## β-Si3N4(10-10) with 4.5 NH2 and 4.5 NH per nm², band of the free N-H stretch of hydrogen-bonded NH2 bonded to Hf and Si (one mode per cell) at the reacting site after the step N-H* + HfCl4 → N-HfCl3* + HCl, 1.3 nm² cell
PBEsol results
remark: not checked against measurements; the product may have lower forms; rough, from few k-points
in-plane infrared intensity Ix + Iy per cell: 24 km/mol

## α-cristobalite SiO2(101) with 4.9 single silanols per nm², band of the Si-O stretch of OH bonded to Si (mixed with the bend of OH bonded to Si; motion of the slab's own bonds; the lower in wavenumber of 2 such; one mode per cell) at the reacting site after the step O-SiMe3* + AlMe3 → O-AlMe2* + SiMe4 (earlier: SiMe3(NMe2) binds at O-H and loses NMe2 as HNMe2), 1.6 nm² cell
r2SCAN+rVV10 results
remark: not checked against measurements; the product may have lower forms
infrared intensity per cell for polarization perpendicular to the surface: 14 km/mol

## amorphous InGaZnO4 with 6.9 OH per nm², band of the bend of OH bonded to Ga and In (the lower in wavenumber of 2 such; one mode per cell) at the reacting site after the step O-H* + O-MoO2Cl* → (O)2MoO2* + HCl (earlier: MoO2Cl2 binds at O-H and loses Cl as HCl), 1.2 nm² cell
rev-vdW-DF2 results
remark: not checked against measurements; one small patch, and a learned potential made the glass; the product may have lower forms
infrared intensity per cell for polarization perpendicular to the surface: 9.9 km/mol

## otherwise H-covered Si(111), band of the bend of SiH bonded to three Si (2 modes per cell) at the reacting site after the step Si2H6(g) → Si2H5* + H* (at two neighbouring top atoms (bare Si and bare Si)), 1.2 nm² cell
r2SCAN+rVV10 results
remark: not checked against measurements; the product may have lower forms
infrared intensity per cell for polarization perpendicular to the surface: 0.3 km/mol